Calculated properties

alpha-quartz SiO₂ [P3₂21, No. 154], As–C complex (As_Si–C_O) / HSE06 (remark: As_Si–C_O(+4) may not be converged; As_Si–C_O can rearrange into a lower defect; the host may rearrange around As_Si–C_O(+4)) / net spin moment at charge +4 1 μ_B
BN [F-43m, No. 216], Be–vacancy complex (Be_B–V_N) / HSE06 / net spin moment at charge +2 0 μ_B / net spin moment at charge +1 1 μ_B / net spin moment at charge 0 0 μ_B / net spin moment at charge -1 1 μ_B
cubic ZnS, Ag–Na complex (Ag_Zn–Na_Zn) / HSE06 / net spin moment at charge 0 0 μ_B / net spin moment at charge -1 1 μ_B / net spin moment at charge -2 0 μ_B
HfO₂ [Pca2₁, No. 29], Al–Sr complex (Al_Hf–Sr_Hf) / HSE06 (remark: the host may rearrange around Al_Hf–Sr_Hf(-1)) / net spin moment at charge -1 0 μ_B
cubic GaP, Cd–Te complex (Cd_Ga–Te_P) / HSE06 / net spin moment at charge 0 0 μ_B
4H-SiC [P6₃mc, No. 186], F–Ti complex (F_C–Ti_Si) / HSE06 / net spin moment at charge +3 0 μ_B / net spin moment at charge +1 0 μ_B / net spin moment at charge 0 1 μ_B / net spin moment at charge -1 0 μ_B
sapphire (Al₂O₃), Ti–Zr complex (Ti_Al–Zr_Al) / HSE06 / net spin moment at charge +2 0 μ_B / net spin moment at charge +1 1 μ_B / net spin moment at charge 0 2 μ_B / net spin moment at charge -1 1 μ_B
α-SnO [P4/nmm, No. 129], Y–vacancy complex (Y_Sn–V_Sn) / HSE06 / net spin moment at charge -1 0 μ_B
wurtzite GaN [P63mc], Sc on Ga's site next to interstitial Be / HSE06 / net spin moment at charge +2 0 μ_B
ordered Hf₀.₅Zr₀.₅O₂ [Pc, No. 7], Al–Ti complex (Al_Zr–Ti_Hf), chemically ordered alloy / HSE06 (remark: the host may rearrange around Al_Zr–Ti_Hf(+1)) / net spin moment at charge +1 2 μ_B
Si-I, Cu interstitial (Cuᵢ) / HSE06 / net spin moment at charge +1 0 μ_B / net spin moment at charge 0 1 μ_B
rutile GeO2 [P42/mnm], vacancy of Ge next to a vacancy of O / HSE06 (remark: v_Ge–v_O can rearrange into a lower defect) / net spin moment at charge -1 1 μ_B / net spin moment at charge -2 0 μ_B
cubic diamond (C), P-vacancy complex (P_C–V_C) / HSE06 / net spin moment at charge +1 2 μ_B / net spin moment at charge 0 1 μ_B / net spin moment at charge -1 0 μ_B
wurtzite AlN [P63mc], Hf on Al's site next to O on N's site / HSE06 / net spin moment at charge +2 0 μ_B / net spin moment at charge +1 1 μ_B / net spin moment at charge 0 0 μ_B / net spin moment at charge -1 1 μ_B / net spin moment at charge -2 0 μ_B
monoclinic Ga₂O₃, C–Ge complex (C_O–Ge_Ga) / HSE06 (remark: C_O–Ge_Ga(+5) may not be converged; the host may rearrange around C_O–Ge_Ga(+5)) / net spin moment at charge +5 0 μ_B
diamond-cubic Ge [Fd-3m, No. 227], In–F complex (In_Ge–Fᵢ) / HSE06 / net spin moment at charge 0 0 μ_B / net spin moment at charge -2 0 μ_B